Relaxed structures from a DFT study of these cases:
- a 2-atom Au cluster on bare NiAl(110)
- a single Au adatom on bare NiAl(110)
- a 3-atom Au cluster on bare NiAl(110)
- a 4-atom Au cluster on bare NiAl(110)

They can include metastable forms and reference structures, such as a clean host or a free molecule. Learned potentials proposed many of the starting structures, and made any amorphous part.

A slab (Al32Au4Ni32), relaxed in r2SCAN+rVV10 with the first 32 atoms held:
68
Lattice="11.4299 0 0 -5.7149 8.0822 0 0 0 24.6" pbc="T T F"
Al 1.429 0 2
Al 4.286 0 2
Al 7.144 0 2
Al 10.001 0 2
Ni 0 2.021 2
Ni 2.858 2.021 2
Ni 5.715 2.021 2
Ni 8.572 2.021 2
Al -1.429 4.041 2
Al 1.429 4.041 2
Al 4.286 4.041 2
Al 7.144 4.041 2
Ni -2.858 6.062 2
Ni 0 6.062 2
Ni 2.858 6.062 2
Ni 5.715 6.062 2
Ni 0 0 4.021
Ni 2.858 0 4.021
Ni 5.715 0 4.021
Ni 8.572 0 4.021
Al -1.429 2.021 4.021
Al 1.429 2.021 4.021
Al 4.286 2.021 4.021
Al 7.144 2.021 4.021
Ni -2.858 4.041 4.021
Ni 0 4.041 4.021
Ni 2.858 4.041 4.021
Ni 5.715 4.041 4.021
Al -4.286 6.062 4.021
Al -1.429 6.062 4.021
Al 1.429 6.062 4.021
Al 4.286 6.062 4.021
Al 9.995 0.007 6.029
Ni 2.86 2.005 6.042
Ni 5.719 2.007 6.029
Ni 8.56 2.019 6.048
Al -1.426 4.037 5.976
Al 1.456 4.032 6.027
Al 4.286 4.033 6
Al 7.114 4.035 6.022
Ni 0.03 6.047 6.048
Ni 2.86 6.059 6.029
Ni 5.699 6.066 6.025
Al -4.284 8.078 6.04
Al -1.432 8.069 6.045
Al 1.436 8.08 6.022
Ni 0.007 2.025 6.052
Ni -2.873 6.047 6.077
Ni -2.828 4.002 7.841
Ni 8.565 0.009 7.949
Ni 11.402 0.011 7.94
Ni -0.034 4.026 7.867
Ni 2.949 4.034 7.935
Ni 5.624 4.03 7.934
Ni 0.044 8.074 7.936
Ni 2.85 0.039 7.991
Al 1.445 2.008 8.139
Al 4.298 1.996 8.138
Al -1.382 6.087 8.092
Al 1.469 6.074 8.149
Al 4.275 6.084 8.147
Al 7.067 6.063 8.107
Al 7.118 2.004 8.182
Al 9.996 1.98 8.172
Au 1.383 4.03 9.932
Au 7.188 4.048 9.944
Au -1.432 4.069 10.041
Au -2.855 6.597 10.066

A slab (Al32Au4Ni32), relaxed in r2SCAN+rVV10 with the first 32 atoms held:
68
Lattice="11.4299 0 0 -5.7149 8.0822 0 0 0 24.6" pbc="T T F"
Al 1.429 0 2
Al 4.286 0 2
Al 7.144 0 2
Al 10.001 0 2
Ni 0 2.021 2
Ni 2.858 2.021 2
Ni 5.715 2.021 2
Ni 8.572 2.021 2
Al -1.429 4.041 2
Al 1.429 4.041 2
Al 4.286 4.041 2
Al 7.144 4.041 2
Ni -2.858 6.062 2
Ni 0 6.062 2
Ni 2.858 6.062 2
Ni 5.715 6.062 2
Ni 0 0 4.021
Ni 2.858 0 4.021
Ni 5.715 0 4.021
Ni 8.572 0 4.021
Al -1.429 2.021 4.021
Al 1.429 2.021 4.021
Al 4.286 2.021 4.021
Al 7.144 2.021 4.021
Ni -2.858 4.041 4.021
Ni 0 4.041 4.021
Ni 2.858 4.041 4.021
Ni 5.715 4.041 4.021
Al -4.286 6.062 4.021
Al -1.429 6.062 4.021
Al 1.429 6.062 4.021
Al 4.286 6.062 4.021
Al 1.418 0.007 6.037
Al 10.004 0.01 6.029
Ni 2.869 2 6.045
Ni 5.718 1.983 6.009
Ni 8.565 2.007 6.029
Al -1.47 4.034 6.009
Al 1.474 4.025 6.026
Al 4.308 4.026 6.005
Al 7.111 4.03 6.008
Ni -2.903 6.057 6.049
Ni 2.888 6.053 6.03
Ni 5.706 6.076 6.011
Al 1.437 8.064 6.03
Ni -0.005 2.031 6.055
Ni 0.032 6.028 6.067
Al -1.427 8.058 6.052
Ni -0.019 3.996 7.83
Ni 8.604 0.005 7.938
Ni 11.402 0.033 7.949
Ni 3.005 4.023 7.941
Ni 5.7 4.022 7.934
Ni 8.442 4.017 7.912
Ni 2.811 0.044 7.965
Ni 5.764 0.023 7.967
Al -1.44 6.043 8.025
Al 4.317 1.999 8.13
Al 7.13 2.01 8.134
Al 1.522 6.051 8.116
Al 4.312 6.074 8.148
Al 1.453 2.027 8.166
Al 9.96 2.017 8.202
Al 7.06 6.053 8.151
Au 1.406 4.056 9.926
Au -1.47 4.078 9.96
Au -2.82 6.635 10.055
Au 0.025 6.61 10.084

A slab (Al32Au4Ni32), relaxed in r2SCAN+rVV10 with the first 32 atoms held:
68
Lattice="11.4299 0 0 -5.7149 8.0822 0 0 0 24.6" pbc="T T F"
Al 1.429 0 2
Al 4.286 0 2
Al 7.144 0 2
Al 10.001 0 2
Ni 0 2.021 2
Ni 2.858 2.021 2
Ni 5.715 2.021 2
Ni 8.572 2.021 2
Al -1.429 4.041 2
Al 1.429 4.041 2
Al 4.286 4.041 2
Al 7.144 4.041 2
Ni -2.858 6.062 2
Ni 0 6.062 2
Ni 2.858 6.062 2
Ni 5.715 6.062 2
Ni 0 0 4.021
Ni 2.858 0 4.021
Ni 5.715 0 4.021
Ni 8.572 0 4.021
Al -1.429 2.021 4.021
Al 1.429 2.021 4.021
Al 4.286 2.021 4.021
Al 7.144 2.021 4.021
Ni -2.858 4.041 4.021
Ni 0 4.041 4.021
Ni 2.858 4.041 4.021
Ni 5.715 4.041 4.021
Al -4.286 6.062 4.021
Al -1.429 6.062 4.021
Al 1.429 6.062 4.021
Al 4.286 6.062 4.021
Al 7.149 0.025 6.045
Al 9.998 0.024 6.044
Ni 0.024 2.025 6.035
Ni 2.857 2.009 6.003
Ni 5.691 2.025 6.035
Al 7.1 4.05 6.017
Al -1.386 4.05 6.017
Al 1.454 4.052 6.015
Al 4.262 4.052 6.015
Ni 0.01 6.074 6.033
Ni 2.857 6.107 6.029
Ni 5.705 6.073 6.035
Al -4.281 8.076 6.031
Al -1.435 8.077 6.032
Ni 8.573 2.055 6.063
Ni -2.858 6.052 6.051
Ni -2.858 4.082 7.816
Ni 0.032 0.005 7.937
Ni 5.684 0.003 7.939
Ni 0.119 4.053 7.943
Ni 2.857 4.05 7.943
Ni 5.597 4.05 7.943
Ni -2.858 8.061 7.95
Ni 2.858 8.055 7.991
Al -1.367 2.041 8.116
Al 1.464 2.011 8.146
Al 4.251 2.012 8.145
Al 7.084 2.04 8.116
Al 1.445 6.077 8.133
Al 4.272 6.077 8.133
Al -1.397 6.07 8.182
Al 7.109 6.071 8.184
Au -1.396 4.1 9.962
Au 7.106 4.106 9.963
Au 8.578 1.379 10.069
Au 8.568 3.195 12.05

A slab (Al32Au4Ni32), relaxed in r2SCAN+rVV10 with the first 32 atoms held:
68
Lattice="11.4299 0 0 -5.7149 8.0822 0 0 0 24.6" pbc="T T F"
Al 1.429 0 2
Al 4.286 0 2
Al 7.144 0 2
Al 10.001 0 2
Ni 0 2.021 2
Ni 2.858 2.021 2
Ni 5.715 2.021 2
Ni 8.572 2.021 2
Al -1.429 4.041 2
Al 1.429 4.041 2
Al 4.286 4.041 2
Al 7.144 4.041 2
Ni -2.858 6.062 2
Ni 0 6.062 2
Ni 2.858 6.062 2
Ni 5.715 6.062 2
Ni 0 0 4.021
Ni 2.858 0 4.021
Ni 5.715 0 4.021
Ni 8.572 0 4.021
Al -1.429 2.021 4.021
Al 1.429 2.021 4.021
Al 4.286 2.021 4.021
Al 7.144 2.021 4.021
Ni -2.858 4.041 4.021
Ni 0 4.041 4.021
Ni 2.858 4.041 4.021
Ni 5.715 4.041 4.021
Al -4.286 6.062 4.021
Al -1.429 6.062 4.021
Al 1.429 6.062 4.021
Al 4.286 6.062 4.021
Al 1.462 0.016 6.002
Ni 2.895 2.041 6.019
Ni 5.702 2.016 6
Ni 8.535 2.012 6.043
Al -1.468 4.032 6.017
Al 1.474 4.049 6.024
Al 7.111 4.05 6.009
Al 4.307 4.062 6.014
Ni -0.011 6.033 6.046
Ni -2.856 6.055 6.024
Ni 5.707 6.102 6.026
Al -1.423 8.073 6.023
Al 1.403 8.07 6.019
Al 9.995 0.021 6.06
Ni 0.011 2.037 6.097
Ni 2.874 6.082 6.064
Ni 0.002 4.049 7.838
Ni 0.149 0.033 7.908
Ni 2.902 0.002 7.933
Ni 8.435 4.042 7.925
Ni 5.701 4.076 7.942
Ni -0.033 8.055 7.948
Ni 8.435 0.005 7.953
Ni 2.993 4.086 7.952
Al 1.519 2.022 8.127
Al 4.314 2.021 8.147
Al 7.076 2.027 8.139
Al 9.944 2.031 8.104
Al -4.282 6.08 8.127
Al 1.433 6.045 8.165
Al -1.467 6.05 8.182
Al 4.31 6.131 8.184
Au 10.073 0.178 9.914
Au -1.473 4.007 9.933
Au 1.44 3.863 9.953
Au -0.154 2.123 11.323

A slab (Al32Au4Ni32), relaxed in RPBE with the first 32 atoms held:
68
Lattice="11.4299 0 0 -5.7149 8.0822 0 0 0 24.6" pbc="T T F"
Al 1.429 0 2
Al 4.286 0 2
Al 7.144 0 2
Al 10.001 0 2
Ni 0 2.021 2
Ni 2.858 2.021 2
Ni 5.715 2.021 2
Ni 8.572 2.021 2
Al -1.429 4.041 2
Al 1.429 4.041 2
Al 4.286 4.041 2
Al 7.144 4.041 2
Ni -2.858 6.062 2
Ni 0 6.062 2
Ni 2.858 6.062 2
Ni 5.715 6.062 2
Ni 0 0 4.021
Ni 2.858 0 4.021
Ni 5.715 0 4.021
Ni 8.572 0 4.021
Al -1.429 2.021 4.021
Al 1.429 2.021 4.021
Al 4.286 2.021 4.021
Al 7.144 2.021 4.021
Ni -2.858 4.041 4.021
Ni 0 4.041 4.021
Ni 2.858 4.041 4.021
Ni 5.715 4.041 4.021
Al -4.286 6.062 4.021
Al -1.429 6.062 4.021
Al 1.429 6.062 4.021
Al 4.286 6.062 4.021
Al 9.996 0.005 6.105
Ni 0.005 2.024 6.126
Ni 2.858 2.004 6.109
Ni 5.72 2.007 6.097
Ni 8.562 2.019 6.121
Al -1.425 4.037 6.06
Al 1.45 4.031 6.101
Al 4.285 4.032 6.073
Al 7.12 4.035 6.094
Ni 0.023 6.047 6.128
Ni 2.859 6.058 6.097
Ni 5.704 6.063 6.096
Al -4.285 8.076 6.112
Al -1.431 8.066 6.119
Al 1.435 8.077 6.095
Ni -2.87 6.048 6.169
Ni -0.025 4.026 8.028
Ni 8.594 4.005 7.994
Ni 2.848 0.031 8.129
Ni 8.563 0.004 8.094
Ni 11.406 0.007 8.084
Ni 2.942 4.03 8.072
Ni 5.633 4.028 8.067
Ni 0.045 8.068 8.081
Al 1.444 2.007 8.292
Al 4.299 1.988 8.285
Al 7.119 2.001 8.34
Al 9.995 1.98 8.334
Al -1.392 6.083 8.276
Al 1.467 6.064 8.307
Al 4.276 6.082 8.296
Al 7.077 6.059 8.283
Au 1.423 4.019 10.177
Au 7.15 4.018 10.183
Au -1.43 4.039 10.282
Au -2.866 6.654 10.324

A slab (Al32Au4Ni32), relaxed in RPBE with the first 32 atoms held:
68
Lattice="11.4299 0 0 -5.7149 8.0822 0 0 0 24.6" pbc="T T F"
Al 1.429 0 2
Al 4.286 0 2
Al 7.144 0 2
Al 10.001 0 2
Ni 0 2.021 2
Ni 2.858 2.021 2
Ni 5.715 2.021 2
Ni 8.572 2.021 2
Al -1.429 4.041 2
Al 1.429 4.041 2
Al 4.286 4.041 2
Al 7.144 4.041 2
Ni -2.858 6.062 2
Ni 0 6.062 2
Ni 2.858 6.062 2
Ni 5.715 6.062 2
Ni 0 0 4.021
Ni 2.858 0 4.021
Ni 5.715 0 4.021
Ni 8.572 0 4.021
Al -1.429 2.021 4.021
Al 1.429 2.021 4.021
Al 4.286 2.021 4.021
Al 7.144 2.021 4.021
Ni -2.858 4.041 4.021
Ni 0 4.041 4.021
Ni 2.858 4.041 4.021
Ni 5.715 4.041 4.021
Al -4.286 6.062 4.021
Al -1.429 6.062 4.021
Al 1.429 6.062 4.021
Al 4.286 6.062 4.021
Al 1.455 0.012 6.084
Al 9.992 0.021 6.117
Ni 2.889 2.036 6.092
Ni 5.703 2.017 6.066
Ni 8.538 2.018 6.116
Al -1.455 4.034 6.089
Al 1.467 4.048 6.096
Al 4.299 4.061 6.104
Al 7.113 4.052 6.091
Ni -0.007 6.035 6.12
Ni -2.855 6.054 6.098
Ni 2.87 6.079 6.143
Ni 5.706 6.1 6.093
Al -1.422 8.073 6.103
Al 1.412 8.073 6.11
Ni 0.013 2.036 6.166
Ni 0.095 0.024 8.05
Ni 0.013 4.055 8.001
Ni 8.485 0.002 8.115
Ni 8.462 4.048 8.065
Ni 2.958 4.09 8.118
Ni 5.697 4.076 8.097
Ni -2.814 8.078 8.083
Ni -0.03 8.054 8.105
Al 9.955 2.039 8.236
Al 1.507 2.014 8.267
Al 4.311 2.023 8.303
Al 7.082 2.025 8.288
Al -4.287 6.083 8.277
Al 1.432 6.055 8.32
Al 4.311 6.129 8.349
Al -1.46 6.042 8.352
Au 10.092 0.325 10.197
Au 1.452 3.749 10.216
Au -1.503 3.955 10.177
Au -0.21 2.224 11.877
